Calculated properties

Crystal  Symmetry  Case  Functional  ¹⁴N isotropic hyperfine coupling constant [MHz]  ¹⁴N anisotropic hyperfine constant b (A∥ = a + 2b) [MHz]  ¹⁴N nuclear quadrupole coupling constant [MHz]  Nuclear quadrupole coupling asymmetry η  Voronoi spin population of the atom [electrons]  Site-projected net spin of p character (PAW sphere) [electrons]
wurtzite AlN  P63mc  Zn on Al's site next to Zr on Al's site, charge -1, spin 1/2, about Cs symmetry, nucleus: N with 3 Al at 1.84 to 1.87 Å and 1 Zr at 2.13 Å, 2.13 Å from the atom with the most spin, mean of 2 alike  HSE06 hybrid DFT  -1.20  1.67  -0.73  0.58  0.047  0.008